First-principles data

Calculations on CdAlSbTe [R3m] with DD-r2SCANH with spin-orbit coupling yield a calculated band gap of 1.79 eV.
With HSE06 hybrid DFT, we obtain for Mg₃Zn₂BeN₄ [I2₁2₁2₁] a calculated band gap of 2.30 eV.